Computed values

[r2SCAN+rVV10] Ba4AuGa in P4/mmm: N(E_F) = 0.73 per eV per atom
[r²SCAN] Ba1 P2 Zn1 in I4/mmm, No. 139: N(E_F) = 0.15 per eV per atom